Simulation summary

amorphous SiO2 with 4.1 OH per nm², etch step (*O)2Si(OH)2 + H2O(g) + H2O(g) → (*O)Si(OH)3 + *OH + H2O(g) (H2O breaking the Si-O back bond, with a second H2O as the proton's relay; once the site has reacted with 1 H2O), at the Si that starts bonded to O at 1.61, O at 1.63, O at 1.63 and O at 1.63 Å, whose 1.63 Å bond breaks, 1.45 nm² cell | r²SCAN+rVV10 (remark: one patch of a glass that a learned potential made; one site of one small amorphous model; the surface is metastable, as it has a lower form) | zero-point correction to the activation barrier (from the adsorbed state): -0.02 eV | zero-point correction to the transition-state energy (relative to the separated reactants): 0.20 eV | zero-point correction to the co-adsorption energy of both molecules before reaction: 0.23 eV | zero-point correction to the reaction energy (from the separated reactants to the separated products): 0.09 eV
H-terminated Ge(001)-(2×1) except at the reaction site, reaction SiH3* → SiH* + H2(g) (elimination from an adsorbed fragment; the group's H leaves with one of its own H atoms) at the two atoms of one dimer (Ge-SiH3 and Ge-H), in-plane supercell area 2.56 nm² | r²SCAN+rVV10 | zero-point correction to the activation barrier: -0.11 eV | zero-point correction to the reaction energy (to the separated products): -0.16 eV
β-ZrF4(100), ligand transfer F* + SiCl(CH3)3 → Cl* + SiF(CH3)3, which hands Cl to a top Zr atom (originally bonded to 6 F), 1.54 nm² cell | r²SCAN+rVV10 | zero-point correction to the activation barrier (from the adsorbed state): -0.02 eV | zero-point correction to the transition-state energy (relative to the separated reactants): -0.01 eV | zero-point correction to the adsorption energy before reaction: 0.01 eV | zero-point correction to the reaction energy (from the separated reactants to the separated products): 0.01 eV
W(110) with 0.9 Br per nm² on its terrace, etch step *WBr + *Br → WBr2(g) (the W is an adatom, and takes Br from the terrace), 1.13 nm² cell | r²SCAN+rVV10 (remark: the initial surface has a lower form) | zero-point correction to the activation barrier: -0.01 eV
otherwise H-terminated Si(001)-(2×1) with nonrebonded SB steps, reaction GaCl3(g) → GaCl2* + Cl* (dissociative adsorption) at two neighbouring atoms of a step's edge (bare Si and bare Si), in-plane supercell area 4.73 nm² | r²SCAN+rVV10 (remark: the saddle covers only a later part of the step) | zero-point correction to the activation barrier (from the start of the path): 0.00 eV | zero-point correction to the transition-state energy (relative to the separated reactants): 0.04 eV
AlN(0001) with co-adsorbed H on surrounding sites, reaction GaH(g) + NH2* → NH(GaH2)* (insertion in a surface bond) at a surface Al atom, H coverage of 3/4 monolayer, adjacent Al-H group, surface supercell of 1.00 nm² | r²SCAN+rVV10 (remark: the surface rearranged as it relaxed) | zero-point correction to the activation barrier (from the adsorbed state): -0.18 eV | zero-point correction to the transition-state energy (relative to the separated reactants): -0.07 eV | zero-point correction to the adsorption energy before reaction: 0.11 eV | zero-point correction to the reaction energy (from the separated reactants to the product): 0.00 eV
Cl/Si0.5Ge0.5(100)-(2×1) at a coverage of one Cl on each dimer atom, etch step (*Ge)2SiCl2 + HCl(g) → (*Ge)SiCl3 + *GeH (HCl breaking the Si-Ge back bond; once the site has reacted with 1 HCl), 1.22 nm² slab cell, reaction at the Si with starting bonds of 2.05 and 2.07 Å to Cl and 2.40 and 2.41 Å to Ge, of which the 2.41 Å one is cleaved | r²SCAN+rVV10 (remark: includes the strain of a crowded layer; one random arrangement of the alloy) | zero-point correction to the activation barrier (from the adsorbed state): -0.07 eV | zero-point correction to the transition-state energy (relative to the separated reactants): -0.05 eV | zero-point correction to the adsorption energy before reaction: 0.02 eV
bare amorphous HfO2, ligand transfer O* + Hacnac → O-H* + acnac* (acnac = 4-iminopent-2-en-2-olate), which hands acnac to a top Hf atom (originally bonded to 5 O), 1.19 nm² cell | r²SCAN+rVV10 (remark: one patch of a glass that a learned potential made) | zero-point correction to the activation barrier (from the adsorbed state): -0.13 eV | zero-point correction to the transition-state energy (relative to the separated reactants): -0.09 eV | zero-point correction to the adsorption energy before reaction: 0.04 eV | zero-point correction to the reaction energy (from the separated reactants to the product): -0.03 eV
hydrogen-terminated GaN(0001) surface, reaction GaCl3(g) + H* → GaCl2* + HCl(g) (exchange with a surface group; the molecule's Cl atom bonds to the surface group's H atom, and the rest of the molecule stays on the surface) at a surface Ga atom, H on 3 of every 4 surface atoms, 1.05 nm² slab cell | r²SCAN+rVV10 | zero-point correction to the activation barrier (from the adsorbed state): -0.08 eV | zero-point correction to the transition-state energy (relative to the separated reactants): -0.05 eV | zero-point correction to the adsorption energy before reaction: 0.03 eV | zero-point correction to the reaction energy (from the separated reactants to the separated products): -0.02 eV
otherwise clean GaAs(001)-β2(2×4) surface, reaction H* + H* → H2(g) (recombinative desorption) at a threefold atom at the trench's edge and the dimer atom that it bears (Ga-H and As-H), in-plane supercell area 2.55 nm² | r²SCAN+rVV10 | zero-point correction to the activation barrier: -0.09 eV | zero-point correction to the reaction energy (to the separated products): -0.12 eV
H-covered Si(001)-2×1, with one P atom just under the site, reaction Ge2H6(g) + H* → GeH3* + GeH4(g) (exchange with a surface group; the two bonds swap partners) at a surface Si atom, in-plane supercell area 2.36 nm² | r²SCAN+rVV10 (remark: its electronic state is in doubt) | zero-point correction to the activation barrier (from the adsorbed state): -0.17 eV | zero-point correction to the transition-state energy (relative to the separated reactants): -0.14 eV
otherwise H-terminated diamond (111) surface, reaction H(g) + CH3* → CH2* + H2(g) (abstraction by a radical) at a surface C atom, H adsorbed on a neighbouring C atom, 0.88 nm² slab cell | r²SCAN+rVV10 | zero-point correction to the activation barrier (from the adsorbed state): -0.08 eV | zero-point correction to the transition-state energy (relative to the separated reactants): -0.05 eV | zero-point correction to the adsorption energy before reaction: 0.03 eV | zero-point correction to the reaction energy (from the separated reactants to the separated products): -0.13 eV
adsorbate-free Si(001)-(2×1), reaction PH3(g) → PH2* + H* (dissociative adsorption; PH2 goes to the Si atom and H to the Sb atom) at the two atoms of one dimer (bare Si and bare Sb), in-plane supercell area 2.36 nm² | r²SCAN+rVV10 (remark: the adsorbed state is at another site) | zero-point correction to the activation barrier (from the adsorbed state): -0.13 eV | zero-point correction to the adsorption energy before reaction: 0.09 eV
(11-20) surface of α-AlF3, ligand transfer F* + Si(CH3)4 → CH3* + SiF(CH3)3, which hands CH3 to a top Al atom (originally bonded to 5 F), 1.39 nm² slab cell | r²SCAN+rVV10 | zero-point correction to the activation barrier (from the adsorbed state): -0.04 eV | zero-point correction to the transition-state energy (relative to the separated reactants): -0.01 eV | zero-point correction to the adsorption energy before reaction: 0.02 eV | zero-point correction to the reaction energy (from the separated reactants to the separated products): -0.02 eV
4H-SiC(000-1) with single-bilayer steps and hydrogen passivation everywhere but the reaction site, reaction CH3* + H* → CH2* + H2(g) (elimination from an adsorbed fragment; the group's H leaves with the other site's H, and its C atom bonds to that site) at an atom of a step's edge and a top atom bonded to it (Si-CH3 and C-H), in-plane supercell area 2.62 nm² | r²SCAN+rVV10 | zero-point correction to the activation barrier: -0.33 eV | zero-point correction to the reaction energy (to the separated products): -0.29 eV
β-Si3N4(0001) with a mixed termination of 6.0 NH and 6.0 F per nm², etch step (*N)2(*NH)SiF + CH3F(g) → (*N)2SiF2 + *NH(CH3) (CH3F breaking the Si-N back bond (to *NH)), A_cell = 1.50 nm² | r²SCAN+rVV10 | zero-point correction to the activation barrier (from the adsorbed state): -0.03 eV | zero-point correction to the transition-state energy (relative to the separated reactants): 0.01 eV | zero-point correction to the adsorption energy before reaction: 0.04 eV | zero-point correction to the reaction energy (from the separated reactants to the product): 0.12 eV
(111) surface of aluminum carrying 5.4 Cl per nm² on the terrace, etch step *AlCl + *Cl → AlCl2(g) (the Al is an adatom, and takes Cl from the terrace), 1.10 nm² slab cell | r²SCAN+rVV10 (remark: another form of the site takes a further ligand with no barrier; the saddle may be that of another motion) | zero-point correction to the activation barrier: 0.00 eV
clean Si0.75Ge0.25(001)-2×1, strained to the lattice of Si (−1.0%), reaction AsH3(g) → AsH2* + H* (dissociative adsorption) at the two atoms of one dimer (bare Ge and bare Ge), 2.36 nm² cell | r²SCAN+rVV10 (remark: one random arrangement of the alloy; the adsorbed state is at another site) | zero-point correction to the activation barrier (from the adsorbed state): -0.09 eV | zero-point correction to the adsorption energy before reaction: 0.07 eV
otherwise clean Si(001)-2×1 with one Ga atom in the nearest like top site not bonded to the site, reaction H* + H* → H2(g) (recombinative desorption) at the two atoms of one dimer (Si-H and Si-H), in-plane supercell area 2.36 nm² | r²SCAN+rVV10 | zero-point correction to the activation barrier: -0.10 eV | zero-point correction to the reaction energy (to the separated products): -0.16 eV